Simulation summary

RhInSn (space group F-43m)
functional: r²SCAN
mean Bader charge on rhodium atoms: -1.02 e
mean Bader charge on indium atoms: 0.59 e
mean Bader charge on tin atoms: 0.43 e

OsK3Rb2O6 (space group No. 12)
functional: r²SCAN
mean Bader charge on rubidium atoms: 0.84 e
mean Bader charge on potassium atoms: 0.83 e
mean Bader charge on osmium atoms: 2.72 e
mean Bader charge on oxygen atoms: -1.15 e

InSr (space group No. 51)
functional: r²SCAN
mean Bader charge on strontium atoms: 1.27 e
mean Bader charge on indium atoms: -1.27 e

US2O9 (space group No. 2)
functional: r²SCAN
mean Bader charge on uranium atoms: 3.17 e
mean Bader charge on sulfur atoms: 4.02 e
mean Bader charge on oxygen atoms: -1.25 e

NbVMn (space group Amm2)
functional: r²SCAN
mean Bader charge on niobium atoms: 0.56 e
mean Bader charge on vanadium atoms: 0.12 e
mean Bader charge on manganese atoms: -0.68 e

Mn2Y2GeSiC (space group No. 8)
functional: r²SCAN
mean Bader charge on yttrium atoms: 1.73 e
mean Bader charge on manganese atoms: 0.41 e
mean Bader charge on germanium atoms: -1.31 e
mean Bader charge on silicon atoms: -1.16 e
mean Bader charge on carbon atoms: -1.80 e

AlAgCs2Sb2 (space group No. 72)
functional: r²SCAN+rVV10
mean Bader charge on cesium atoms: 0.68 e
mean Bader charge on silver atoms: -0.04 e
mean Bader charge on aluminum atoms: 1.65 e
mean Bader charge on antimony atoms: -1.48 e

ZnLa5Te4 (space group No. 87)
functional: r²SCAN+rVV10
mean Bader charge on lanthanum atoms: 1.46 e
mean Bader charge on zinc atoms: -1.61 e
mean Bader charge on tellurium atoms: -1.43 e

HfEuF7 (space group No. 4)
functional: r²SCAN
mean Bader charge on europium atoms: 2.38 e
mean Bader charge on hafnium atoms: 2.94 e
mean Bader charge on fluorine atoms: -0.76 e

Bi2AgBa2 (space group No. 12)
functional: r²SCAN+rVV10
mean Bader charge on barium atoms: 1.27 e
mean Bader charge on silver atoms: -0.40 e
mean Bader charge on bismuth atoms: -1.07 e

GaHfAu2 (space group No. 139)
functional: r²SCAN
mean Bader charge on gold atoms: -0.97 e
mean Bader charge on hafnium atoms: 1.81 e
mean Bader charge on gallium atoms: 0.13 e

Ag6(AsF6)F6 (space group R-3)
functional: r²SCAN
mean Bader charge on silver atoms: 0.88 e
mean Bader charge on arsenic atoms: 3.24 e
mean Bader charge on fluorine atoms: -0.71 e

Rh6CrW (space group No. 123)
functional: r²SCAN
mean Bader charge on tungsten atoms: 1.13 e
mean Bader charge on chromium atoms: 1.02 e
mean Bader charge on rhodium atoms: -0.36 e

Au4SrSi (space group No. 63)
functional: r²SCAN
mean Bader charge on strontium atoms: 1.49 e
mean Bader charge on gold atoms: -0.58 e
mean Bader charge on silicon atoms: 0.84 e

CaLa2ScTe4 (space group P2/m)
functional: r²SCAN+rVV10
mean Bader charge on calcium atoms: 1.40 e
mean Bader charge on lanthanum atoms: 1.48 e
mean Bader charge on scandium atoms: 1.56 e
mean Bader charge on tellurium atoms: -1.48 e

Zr2ON2 (space group No. 62)
functional: r²SCAN
mean Bader charge on zirconium atoms: 2.39 e
mean Bader charge on oxygen atoms: -1.34 e
mean Bader charge on nitrogen atoms: -1.72 e

ZnMoTi2 (space group No. 225)
functional: r²SCAN
mean Bader charge on titanium atoms: 1.17 e
mean Bader charge on molybdenum atoms: -1.42 e
mean Bader charge on zinc atoms: -0.93 e

Nb3SnS6 (space group No. 193)
functional: r²SCAN
mean Bader charge on tin atoms: 1.20 e
mean Bader charge on niobium atoms: 1.60 e
mean Bader charge on sulfur atoms: -1.00 e

AlV11 (space group No. 71)
functional: r²SCAN
mean Bader charge on vanadium atoms: 0.04 e
mean Bader charge on aluminum atoms: -0.39 e

ScTe (space group No. 187)
functional: r²SCAN+rVV10
mean Bader charge on scandium atoms: 1.45 e
mean Bader charge on tellurium atoms: -1.45 e

In2Ag2Pd2ZrHf (space group No. 115)
functional: r²SCAN
mean Bader charge on hafnium atoms: 1.66 e
mean Bader charge on zirconium atoms: 1.60 e
mean Bader charge on palladium atoms: -1.14 e
mean Bader charge on silver atoms: -0.67 e
mean Bader charge on indium atoms: 0.18 e

TiBa2S4 (space group No. 62)
functional: r²SCAN+rVV10
mean Bader charge on barium atoms: 1.52 e
mean Bader charge on titanium atoms: 1.76 e
mean Bader charge on sulfur atoms: -1.20 e

ZnMgBaSi2 (space group No. 119)
functional: r²SCAN
mean Bader charge on barium atoms: 1.20 e
mean Bader charge on magnesium atoms: 1.53 e
mean Bader charge on zinc atoms: -0.01 e
mean Bader charge on silicon atoms: -1.36 e

α-V2Cu3O8
functional: r²SCAN
mean Bader charge on copper atoms: 1.27 e
mean Bader charge on vanadium atoms: 2.26 e
mean Bader charge on oxygen atoms: -1.04 e

Mn4MgO4F6 (space group No. 1)
functional: r²SCAN+U
mean Bader charge on magnesium atoms: 1.79 e
mean Bader charge on manganese atoms: 1.92 e
mean Bader charge on oxygen atoms: -1.18 e
mean Bader charge on fluorine atoms: -0.80 e

C14H19IN2 (space group No. 2)
functional: r²SCAN+rVV10
mean Bader charge on carbon atoms: 0.16 e
mean Bader charge on hydrogen atoms: 0.06 e
mean Bader charge on nitrogen atoms: -1.32 e
mean Bader charge on iodine atoms: -0.73 e

triclinic H3BO3 (space group No. 2)
functional: r²SCAN+rVV10
mean Bader charge on hydrogen atoms: 0.66 e
mean Bader charge on boron atoms: 2.43 e
mean Bader charge on oxygen atoms: -1.47 e

Cu15Pd2La2 (space group No. 166)
functional: r²SCAN
mean Bader charge on lanthanum atoms: 1.55 e
mean Bader charge on palladium atoms: -0.43 e
mean Bader charge on copper atoms: -0.15 e

VNbGaO6 (space group No. 102)
functional: r²SCAN+U
mean Bader charge on gallium atoms: 2.05 e
mean Bader charge on niobium atoms: 2.92 e
mean Bader charge on vanadium atoms: 2.26 e
mean Bader charge on oxygen atoms: -1.20 e

AgCu3Ba2As4 (space group No. 115)
functional: r²SCAN
mean Bader charge on barium atoms: 1.30 e
mean Bader charge on copper atoms: 0.12 e
mean Bader charge on silver atoms: -0.03 e
mean Bader charge on arsenic atoms: -0.73 e

ScLa3 (space group No. 139)
functional: r²SCAN
mean Bader charge on lanthanum atoms: -0.03 e
mean Bader charge on scandium atoms: 0.09 e

SnPbTe2 (space group No. 123)
functional: r²SCAN+rVV10
mean Bader charge on lead atoms: 0.75 e
mean Bader charge on tin atoms: 0.70 e
mean Bader charge on tellurium atoms: -0.72 e